Simulation summary

C2H6Cl5SeTa (#36) | rVV10 | volume: 17 Å³ per atom